Simulation summary

DFT (LDA) predicts that rock-salt InAs (space group Fm-3m) has a density of states N(E) averaged over approximately EF ± 0.4 eV of 0.540 states/eV per atom.
DFT (LDA) predicts that intermetallic Sc4Au2ZnAl (space group R-3m, #166) has a density of states N(E) averaged over approximately EF ± 0.4 eV of 0.960 states/eV per atom.
DFT-PBEsol gives In2AlGaN3As (space group P3m1, #156) (periodic 2/2 multilayer) a density of states N(E) averaged over approximately EF ± 0.4 eV of 0.085 states/eV per atom.
TPSS gives HfZrCuAgSn4 (space group Pmm2, #25) (periodic 1/1 multilayer) a density of states N(E) averaged over approximately EF ± 0.4 eV of 0.431 states/eV per atom.
vdW-DF2 gives ordered Mg0.5Zn1.5CoSi (space group P3m1, #156) a density of states N(E) averaged over approximately EF ± 0.4 eV of 0.311 states/eV per atom.
DFT-PBEsol predicts that intermetallic Sc2RuLi (space group Fm-3m, #225) has a density of states N(E) averaged over approximately EF ± 0.4 eV of 0.632 states/eV per atom.
DFT-PBEsol gives intermetallic Ca2Co3Pb (space group R-3m, #166) a density of states N(E) averaged over approximately EF ± 0.4 eV of 1.130 states/eV per atom, a spin polarisation near the Fermi level of -53.80 % and a largest single-site spin moment (m_max) of 1.261 μ_B.
vdW-DF-cx gives intermetallic YCu2Ni2In (space group Imm2, #44) (periodic 1/1 multilayer) a density of states N(E) averaged over approximately EF ± 0.4 eV of 0.629 states/eV per atom.
DFT (r2SCAN) gives MgCu2SnSe4 (magnesium copper tin selenide) (space group P-42m, #111) a density of states N(E) averaged over approximately EF ± 0.4 eV of 0.223 states/eV per atom.
DFT (r2SCAN) gives Zr2C (space group P-3m1) a density of states N(E) averaged over approximately EF ± 0.4 eV of 0.734 states/eV per atom.
DFT (r2SCAN) gives TaNbS4 (space group P-3m1) (1 + 1 superlattice) a density of states N(E) averaged over approximately EF ± 0.4 eV of 0.489 states/eV per atom.
DFT (LDA) predicts that intermetallic NpAlGa (space group P6/mmm, #191) (periodic 1/1 multilayer) has a density of states N(E) averaged over approximately EF ± 0.4 eV of 1.765 states/eV per atom, a spin polarisation near the Fermi level of 28.89 % and a largest single-site spin moment (m_max) of 3.226 μ_B.